First-principles data

* wz-ZnO:Na,Y with 4.17% Na and 4.17% Y as percentages of all cation sites, zero pressure, one Zn₄₄Na₂Y₂O₄₈ SQS: r2SCAN+rVV10 mean Z* of O normal to the c axis -2.08 e, mean Born effective charge of oxygen parallel to the c axis -2.13 e
* non-crystalline In-Zn oxide of metal composition In:Zn = 1:5, Zn atom (bonded to 4 O; 3.55 Å from the defect) at interstitial H (charge -1; as H on metal; nearest metals Zn at 1.7 Å, Zn at 1.7 Å, In at 2.7 Å, In at 3.0 Å and Zn at 3.0 Å): DFT-r2SCAN (remark: not checked against measurements; a learned potential made the glass; usually not the lowest form at this charge; without the cell's charged background, about 0.2 eV higher per unit of positive charge; with the core hole its sign may differ) ΔE_B(Zn 1s, initial state) with respect to the pristine-film Zn average 0.30 eV, initial-state Zn 1s core-level binding energy shift relative to the same atom in the defect-free structure 0.10 eV
* an isolated pair of neutral H and He atoms, lowest electronic state found, relative to the separate atoms: scalar-relativistic MP2 (remark: not checked against measurements) interatomic potential at 0.05 Å 468.7 eV, interatomic potential at 0.07 Å 306.8 eV, interatomic potential at 0.1 Å 188.0 eV, interatomic potential at 0.125 Å 134.5 eV, interatomic potential at 0.15 Å 100.2 eV, interatomic potential at 0.2 Å 60.34 eV
* HfCp2Cl2 adsorbed on amorphous Si2N2O with 1.7 NH2, 3.4 OH and 3.4 NH per nm², coverage 0.85 per nm², intact: RPBE-D3//r2SCAN+rVV10 (remark: not checked against measurements; one small patch, and a learned potential made the glass; the surface is metastable, as it has a lower form) energy of adsorption, negative when adsorption is favorable -0.95 eV
* isolated neutral Ti–Ta atom pair, best candidate found for the electronic ground state: scalar-relativistic r2SCAN E_HOMO at R = 0.7 Å -4.98 eV, E_HOMO at R = 0.8 Å -5.54 eV, E_HOMO at R = 0.9 Å -4.70 eV, E_HOMO at R = 1 Å -4.33 eV, E_HOMO at R = 1.1 Å -4.15 eV, E_HOMO at R = 1.2 Å -3.84 eV
* cubic scandium nitride (ScN) (Fm-3m, #225), shear displacement of 1/2[1-10] across the (111) slip plane: HSE06 on r2SCAN geometries (remark: not checked against measurements) γ_us (normal relaxation only) 2854 mJ/m²
* clean (110)-oriented RuAl surface, N atom (bonded to O, and to Ru of the surface) of intact adsorbed NO, coverage = 1.00/nm2: r2SCAN ΔSCF on r2SCAN+rVV10 geometries (remark: its lab check passed, but had no case like this; at best metastable, as a reacted form is lower) nitrogen 1s electron binding energy below the Fermi level after calibration against a single experimental peak 400.37 eV
* isolated slab with 6 metal-atom layers built from bulk P42/nmc HfO₂ in the (101) orientation, planes indexed in a 3.6 Å × 3.6 Å × 5.2 Å cell, no surface passivation, 1 substitutional Be (Hf site, 2nd cation layer) and 1 vacant O site per 45 Å² cell: r2SCAN on r2SCAN+rVV10 geometries (remark: the same calculation in r2SCAN+rVV10 missed its lab check; the doped film is only metastable; the doped film is only metastable with the dopants in the middle) segregation energy from the film's middle (negative if favorable) -1.568 eV per Be